| Formula | Symmetry | System | Theory | Remark | Isotropically averaged lattice contribution to the thermal conductivity at 600 K (DFT+U, r2SCAN functional) [W/(m·K)] | Minimum over directions of the lattice thermal conductivity κl at 600 K from Boltzmann transport using r2SCAN with a Hubbard U correction [W/(m·K)] | κL,max/κL,min at 600 K from the r²SCAN+U phonon BTE |
|---|---|---|---|---|---|---|---|
| AlCrO3 | R3c, no. 161 | temperature: 600 | Boltzmann equation in r²SCAN+U | without scattering by spins | 13.7 | 13.25 | 1.10 |